First-principles data

| Crystal | Space group | System | Theory | Remark | Result |
|---|---|---|---|---|---|
| amorphous carbon-doped silicon oxide (SiCOH) with a methyl/Si molar ratio of unity (represented by Si22C22O33H66) | - | reaction Si-CH3 + HBr → Si-Br + CH4 of one molecule with one Si-CH3 bond, in the cleavage product of one 1.85 Å bond selected for a low-lying TS, attacked Si originally coordinated to 2 O and 2 C, departing C to 3 H and 1 Si at 111°, 111° and 113° relative to that bond | r²SCAN+rVV10 | the glass is a bond-switching model | QTAIM charge of the attacked Si center 3.01 e; AIM charge on the bromine atom from the reactant molecule -0.71 e |
| amorphous HfO2 film on amorphous InGaZnO4 | - | O atom (bonded to 1 H at 0.99 Å and 3 Hf at 2.13 to 2.67 Å; bonded to the added H; 2.6 Å into the amorphous HfO2 from the interface) at interstitial H (charge +1; 1.7 Å into the amorphous HfO2 from the interface) in a stack | HSE06 ΔSCF | atoms' shifts narrowly missed their lab check; one small model of the interface | O 1s core-electron binding energy shift (ΔCEBE), zeroed at the interior average of the amorphous HfO2 film without the defect 1.71 eV |
| initially clean rutile GeO2(110) with 5.6 O atoms per nm² each replaced by 2 Br atoms | - | removal of one surface atom as GeBr4(g), periodic surface cell, 1.07 nm² in area | r²SCAN+rVV10 | not checked against measurements; a rebuilt layer, which a real surface needn't reach; an upper bound; sensitive to the slab's thickness | ΔE_rem (minimum over sites found, any ligands supplied by the surface) 1.14 eV |
| amorphous SiOCN (hydrogen content 11 at.%, cell composition Si40O40N18C10H14) | - | reaction Si-O + HCl → Si-Cl + H-O of one molecule with one Si-O bond, one representative site, d(Si–O) = 1.6 Å, ∠Si–O–Si = 142°, attacked Si bound to 4 O, leaving O to 2 Si | r²SCAN+rVV10 | this method missed its lab check on reaction energies; the glass is a bond-switching model; the attacked bond doesn't fully break | reaction Gibbs energy at 25 °C and 1 bar partial pressure of each gas 2.09 eV; reaction Gibbs energy at 400 °C and 1 bar partial pressure of each gas 2.68 eV; reaction Gibbs energy at 900 °C and 1 bar partial pressure of each gas 3.45 eV |
| H loss from adsorbed HCOOH to give COOH* and H* on Ir(111) after preadsorption of 1.9 C5H5 per nm² | - | slab area 1.61 × 10⁻¹⁴ cm² per cell | harmonic transition-state theory on rev-vdW-DF2 | this method missed its lab check on clean surfaces' barriers; the layer has a lower arrangement that the search missed | decadic logarithm of the forward rate coefficient in s⁻¹ at 200 °C 8.4; decadic logarithm of the forward rate coefficient in s⁻¹ at 300 °C 9.2; decadic logarithm of the forward rate coefficient in s⁻¹ at 400 °C 9.7; base-10 logarithm of the per-site reverse rate constant in s⁻¹ at 300 °C and unit coverages 1.9 |
| Al2O3(0001) (α phase, clean surface) | - | surface O atom (bonded to 3 Al, and to Ti of the adsorbate; 0.1 Å below the adsorbate-free surface's top heavy atom; O-Al 1.83 to 2.07 Å, O-adsorbate Ti 1.97 Å; one of 2 alike) beside intact adsorbed TiBr4, coverage 0.73 × 10¹⁴ cm⁻² | r²SCAN on r²SCAN+rVV10 geometries | partly dissociated, with a bond stretched by over 18% | ground-state QTAIM charge of O -1.51 e; Bader charge of O with the core hole (hole charge included) -0.93 e; initial-state O 1s CLS range over like atoms (max − min) 0.12 eV |
| zircon (ZrSiO4) | - | V_Si defect, charge 0, spin 1, about C1 symmetry, nucleus: Zr with 8 O at 2.03 to 2.46 Å, 3.39 Å from the atom with the most spin | DD-PBE0 on HSE06 geometries | a lower, rearranged state exists; the state is in doubt; the isotropic part is numerically unsure by about 3 MHz; the isotropic part lacks core polarization | ⁹¹Zr Fermi contact term A_iso -2.69 MHz |
| Si2N2O | Cmc21, orthorhombic | Sc_Si defect, charge 0, spin 1/2, about C1 symmetry, nucleus: O with 2 Si at 1.61 to 1.64 Å, 2.64 Å from the atom with the most spin | PBEsol on HSE06 geometries | - | isotropic hyperfine parameter a for ¹⁷O -7.00 MHz; ¹⁷O anisotropic hfi parameter (A∥ − a)/2 -5.13 MHz; ¹⁷O quadrupole coupling constant -4.69 MHz; spin density integrated over the atom's Voronoi cell 0.029 electrons |
| hydrogenated amorphous silicon-carbon alloy (a-SiC:H) with 42 at.% H (model composition Si40C44H60) | - | reaction Si-C + HCl → Si-Cl + H-C of one molecule with one Si-C bond, at one 1.95 Å bond picked as typical, with the attacked Si bonded to 1 H and 3 C, and the leaving C to 4 Si at angles of 108°, 109° and 110° to the bond, at the transition state | r²SCAN+rVV10 | the glass is a bond-switching model; the highest of 2 saddles; a higher saddle may lie on the way | imag. freq. (rest of host fixed) 1134 cm-1; Si–C distance for the scissile bond (attacked to departing atom) 1.99 angstrom; distance of the molecule's chlorine atom from the attacked silicon atom 3.10 angstrom; internuclear distance r from the transferred H to the Cl of the attacking molecule 1.70 angstrom; separation between the departing carbon and the hydrogen being transferred 1.43 angstrom |
| gaseous GeMe3(NHtBu) | - | name: (tert-butylamino)trimethylgermane | G0W0@ωB97X-D3(BJ)//ωB97X-D3(BJ) | - | binding energy of occupied level 1, counted from the highest, with levels of like energy grouped 8.4 eV; binding energy of occupied level 2, counted from the highest, with levels of like energy grouped 10.5 eV; binding energy of occupied level 3, counted from the highest, with levels of like energy grouped 11.1 eV; binding energy of occupied level 4, counted from the highest, with levels of like energy grouped 12.0 eV; binding energy of occupied level 5, counted from the highest, with levels of like energy grouped 13.0 eV; binding energy of occupied level 6, counted from the highest, with levels of like energy grouped 13.1 eV |
| the reaction RuCl2(CO)2* → RuCl(CO)2* + Cl* on Al/Ru-terminated RuAl(110) | - | - | rev-vdW-DF2 | this method missed its lab check | barrier height from the adsorbed reactant to the transition state 0.26 eV |
| α-quartz SiO2(0001) with 9.7 geminal silanols per nm² | - | etch step (*O)2Si(OH)2 + HF(g) + NH3(g) → (*O)SiF(OH)2 + *OH + NH3(g) (HF breaking the Si-O back bond, with NH3 as the proton's relay), 1.44 nm² cell | ωB97M-V//r²SCAN+rVV10 with a CCSD(T) cluster correction | not checked against measurements; a proton is already shared or passed in the adsorbed state | joint adsorption energy of both molecules prior to reaction, with negative values for bound states -1.07 eV |